compound & space group & method & remark & result \\
\hline
rhombohedral SrLi₂Na₂P₂ & R3̄m, rhombohedral & HSE12s & doubtful & hole effective mass (harmonic mean over directions) 0.450 m0 \\
orthorhombic GaAlBaSe₄ & Ama2, orthorhombic & LDA & - & hole effective mass (harmonic mean over directions) 0.653 m0 \\
orthorhombic AuAgK₂C₄ & Pmmm, orthorhombic & PBEsol & doubtful & hole effective mass (harmonic mean over directions) 0.647 m0 \\
monoclinic Mo₂MgCaO₈ & P2, monoclinic & PBEsol & doubtful & hole effective mass (harmonic mean over directions) 2.838 m0 \\
monoclinic Y₄N₂STe₂ & C2/m, monoclinic & r²SCAN+D3(BJ) & - & hole effective mass (harmonic mean over directions) 0.379 m0 \\
tetragonal SnZn₂MgSe₄ & I4̄2m, tetragonal & PBEsol & - & hole effective mass (harmonic mean over directions) 0.692 m0; maximum phonon frequency at Γ (simulation cell) 291.6 cm-1 \\
monoclinic ordered Zn₀.₅Cd₀.₅O₂ & P2₁/c, monoclinic & HSE06 & - & hole effective mass (harmonic mean over directions) 1.172 m0; ZnO₂–CdO₂ mixing energy (Pa3̄ endmembers as reference) 29.34 meV per atom \\
Ac4Cd4As3PO4 & I4mm & PBEsol & - & hole effective mass (harmonic mean over directions) 0.254 m0; AcCdPO–AcCdAsO mixing energy (P4/nmm endmembers as reference) 1.037 meV per atom \\
tetragonal Rb₂PBr₅ & I4mm, tetragonal & PBEsol & doubtful & hole effective mass (harmonic mean over directions) 1.670 m0 \\
Ag2AuVSe4 & P-42m & SCAN+rVV10 & - & hole effective mass (harmonic mean over directions) 0.482 m0 \\
monoclinic TeO₃ & C2/m, monoclinic & rVV10 & doubtful & hole effective mass (harmonic mean over directions) 2.966 m0 \\
monoclinic InAgSTe & Cc, monoclinic & MS1 & - & hole effective mass (harmonic mean over directions) 0.195 m0 \\
triclinic HgTeCl & P1̄, triclinic & rVV10 & - & hole effective mass (harmonic mean over directions) 0.298 m0; arithmetic mean of the Voigt and Reuss shear moduli 5.53 GPa; aggregate Young's modulus Y (VRH) 15.39 GPa; Voigt-Reuss-Hill Poisson ratio ν_VRH 0.392 \\
trigonal Cd₆K₃Rb₃As₅P & P31m, trigonal & HLE17 & doubtful: the gap is so narrow that the bands may be inverted & hole effective mass (harmonic mean over directions) 0.061 m0 \\
monoclinic Ag₃Sc₃Te₂Se₄ & C2/m, monoclinic & LAK & - & hole effective mass (harmonic mean over directions) 0.309 m0 \\
Cu4Cd2Si2Te5S3 & P1 & r²SCAN & doubtful & hole effective mass (harmonic mean over directions) 0.370 m0 \\
PbGe4O9 & P-6c2 & PBEsol & - & hole effective mass (harmonic mean over directions) 3.299 m0 \\
trigonal Ge₂Bi₂S₅ & P3̄m1, trigonal & LDA (VWN) & - & hole effective mass (harmonic mean over directions) 0.364 m0 \\
triclinic Pt₃PdK₄Rb₂Cs₂Te₈ & P1, triclinic & SCAN+rVV10 & doubtful & hole effective mass (harmonic mean over directions) 0.948 m0 \\
cubic Al₄LuLa₃O₁₂ & Im3̄m, cubic & HSE06 & - & hole effective mass (harmonic mean over directions) 0.809 m0 \\
trigonal CdPb₂STe₂ & P3̄m1, trigonal & PBEsol & doubtful: the gap is so narrow that the bands may be inverted & hole effective mass (harmonic mean over directions) 0.425 m0 \\
monoclinic GaInTeS & Pm, monoclinic & rev-vdW-DF2 & doubtful: the gap is so narrow that the bands may be inverted & hole effective mass (harmonic mean over directions) 0.266 m0 \\
orthorhombic Sc₂SrS₃O & Cmc2₁, orthorhombic & r²SCAN & - & hole effective mass (harmonic mean over directions) 0.778 m0; SrSc₂O₄–SrSc₂S₄ mixing energy (Cmcm endmembers as reference) 81.51 meV per atom \\
Li2ReI6 & P-31m & r²SCAN+rVV10 & not the ground state & hole effective mass (harmonic mean over directions) 1.190 m0; maximum spin magnetic moment on a single atom 2.309 Bohr magnetons \\